Calculated properties

When a neutral manganese-site vacancy in Mn2MgCl6 [#12] (supercell of 36 atoms) is calculated with r2SCAN+rVV10 (remark: not the ground state), the net spin moment of the cell is 33 μB and the largest spin moment on one atom is 4.550 μB.

When a potassium dopant on a calcium site in Cu3CaO4 [#65] (1/4 substitution) is calculated with DFT-PBEsol, the density of states within about 0.4 eV of the Fermi level is 0.363 states/eV per atom, the spin polarisation near the Fermi level is 5.63 %, the net spin moment of the cell is 1.568 μB and the largest spin moment on one atom is 0.213 μB.